Formula & Space group & Method & Result \\
\hline
Y$_{2}$Co$_{2}$Al & Immm & r²SCAN + SOC & m$_{orb}$(Al) for M ∥ c -0.004 Bohr magnetons; orbital magnetic moment of yttrium with spins along the a axis -0.003 Bohr magnetons; orbital magnetic moment of cobalt with spins along the a axis 0.078 Bohr magnetons; orbital magnetic moment of aluminum with spins along the a axis 0.002 Bohr magnetons \\
Mo2FeGaN & P4/mmm & r²SCAN + SOC & orbital magnetic moment of molybdenum with spins along [110] 0.010 Bohr magnetons; orbital magnetic moment of iron with spins along [110] 0.037 Bohr magnetons \\
FeCu$_{4}$Al$_{5}$ & P4/mmm & r²SCAN + SOC & m$_{orb}$(Fe) for M ∥ c 0.026 Bohr magnetons; orbital magnetic moment of iron with spins along the a axis 0.027 Bohr magnetons \\
CrMn3Rh12 & P4/mmm & r²SCAN + SOC & m$_{orb}$(Cr) for M ∥ c 0.020 Bohr magnetons; orbital magnetic moment of chromium with spins along the a axis 0.008 Bohr magnetons \\
Cr$_{2}$NiRh$_{6}$ & Fmmm & r²SCAN + SOC & Cr orbital moment for magnetization along the b axis 0.005 Bohr magnetons; orbital magnetic moment of chromium with spins along the a axis 0.017 Bohr magnetons; orbital magnetic moment of nickel with spins along the a axis 0.040 Bohr magnetons \\
Rh3PdPt3 & R-3 & r²SCAN + SOC & m$_{orb}$(Rh) for M ∥ c 0.052 Bohr magnetons; m$_{orb}$(Pd) for M ∥ c 0.014 Bohr magnetons; m$_{orb}$(Pt) for M ∥ c 0.073 Bohr magnetons; orbital magnetic moment of rhodium with spins along the a axis 0.058 Bohr magnetons; orbital magnetic moment of palladium with spins along the a axis 0.014 Bohr magnetons; orbital magnetic moment of platinum with spins along the a axis 0.068 Bohr magnetons \\
Mg2MnSnO6 & R3 & r²SCAN + SOC & m$_{orb}$(Mn) for M ∥ c -0.016 Bohr magnetons; orbital magnetic moment of manganese with spins along the a axis -0.016 Bohr magnetons \\
Ni2Pt3Au & P4/mmm & r²SCAN + SOC & m$_{orb}$(Ni) for M ∥ c 0.051 Bohr magnetons; orbital magnetic moment of nickel with spins along the a axis 0.007 Bohr magnetons \\
La$_{2}$MnAgN & P4/mmm & r²SCAN + SOC & m$_{orb}$(Mn) for M ∥ c -0.007 Bohr magnetons; orbital magnetic moment of manganese with spins along the a axis 0.004 Bohr magnetons \\
CaPdIrO$_{6}$ & P$\bar{3}$1c & r²SCAN + SOC & m$_{orb}$(Pd) for M ∥ c 0.007 Bohr magnetons; m$_{orb}$(Ir) for M ∥ c -0.022 Bohr magnetons; m$_{orb}$(O) for M ∥ c 0.015 Bohr magnetons; orbital magnetic moment of palladium with spins along [1 $\bar{1}$ 0] 0.010 Bohr magnetons; orbital magnetic moment of iridium with spins along [1 $\bar{1}$ 0] -0.001 Bohr magnetons; orbital magnetic moment of oxygen with spins along [1 $\bar{1}$ 0] 0.013 Bohr magnetons \\
Zn$_{2}$MnTe$_{3}$ & P3m1 & r²SCAN + SOC & μ$_{orb}$ of Mn (spins ∥ [0.50 1 −0.79]) 0.030 Bohr magnetons; orbital magnetic moment of manganese with spins along the a axis 0.026 Bohr magnetons \\
Y$_{3}$Fe$_{7}$Al$_{2}$ & R$\bar{3}$m & r²SCAN + SOC & m$_{orb}$(Al) for M ∥ c -0.001 Bohr magnetons; orbital magnetic moment of aluminum with spins along the a axis -0.003 Bohr magnetons \\
TiVSe$_{4}$ & C2/m & r²SCAN + SOC & μ$_{orb}$ of Ti (spins ∥ [0.46 0 1]) -0.002 Bohr magnetons; μ$_{orb}$ of V (spins ∥ [0.46 0 1]) -0.030 Bohr magnetons; μ$_{orb}$ of Ti (spins ∥ [−0.40 0 1]) 0.002 Bohr magnetons; μ$_{orb}$ of V (spins ∥ [−0.40 0 1]) -0.023 Bohr magnetons \\
Co2RhIrSe8 & P2/m & r²SCAN + SOC & Rh orbital moment for magnetization along the b axis 0.013 Bohr magnetons; Ir orbital moment for magnetization along the b axis 0.008 Bohr magnetons; μ$_{orb}$ of Co (spins ∥ [−0.26 0 1]) 0.074 Bohr magnetons; μ$_{orb}$ of Rh (spins ∥ [−0.26 0 1]) 0.012 Bohr magnetons; μ$_{orb}$ of Ir (spins ∥ [−0.26 0 1]) 0.018 Bohr magnetons \\
CrMoO4F & P4/nmm & r²SCAN + SOC & m$_{orb}$(Cr) for M ∥ c -0.028 Bohr magnetons \\
GaAl$_{2}$CrS$_{6}$ & C2/c & r²SCAN + SOC & μ$_{orb}$ of Cr (spins ∥ [−0.27 0 1]) -0.017 Bohr magnetons; Cr orbital moment for magnetization along the b axis -0.018 Bohr magnetons \\
FeZn$_{3}$ & P4/mmm & r²SCAN + SOC & m$_{orb}$(Fe) for M ∥ c 0.052 Bohr magnetons; orbital magnetic moment of iron with spins along the a axis 0.058 Bohr magnetons \\
CaMnTe$_{2}$ & P$\bar{3}$m1 & r²SCAN + SOC & μ$_{orb}$ of Mn (spins ∥ [0.50 1 0.35]) 0.025 Bohr magnetons; orbital magnetic moment of manganese with spins along the a axis 0.025 Bohr magnetons \\
Fe5CoGa2 & Pbam & r²SCAN + SOC & m$_{orb}$(Co) for M ∥ c 0.077 Bohr magnetons \\
MnNiRh2 & P4/mmm & r²SCAN + SOC & m$_{orb}$(Mn) for M ∥ c 0.017 Bohr magnetons; m$_{orb}$(Rh) for M ∥ c 0.002 Bohr magnetons; orbital magnetic moment of manganese with spins along the a axis 0.025 Bohr magnetons; orbital magnetic moment of rhodium with spins along the a axis 0.006 Bohr magnetons \\
KCrGeS$_{3}$ & P2$_{1}$/m & r²SCAN + SOC & μ$_{orb}$ of Cr (spins ∥ [1 0 0.99]) -0.017 Bohr magnetons; Cr orbital moment for magnetization along the b axis -0.017 Bohr magnetons \\
VMnGe & Pnma & r²SCAN + SOC & orbital magnetic moment of manganese with spins along the a axis 0.020 Bohr magnetons; Mn orbital moment for magnetization along the b axis 0.018 Bohr magnetons \\
Nb2VCo3 & P63/mmc & r²SCAN + SOC & orbital magnetic moment of niobium with spins along the a axis 0.007 Bohr magnetons \\
VFeIr2 & P4/mmm & r²SCAN + SOC & m$_{orb}$(V) for M ∥ c 0.015 Bohr magnetons; m$_{orb}$(Ir) for M ∥ c 0.016 Bohr magnetons; orbital magnetic moment of vanadium with spins along the a axis -0.013 Bohr magnetons; orbital magnetic moment of iron with spins along the a axis 0.085 Bohr magnetons; orbital magnetic moment of iridium with spins along the a axis 0.020 Bohr magnetons \\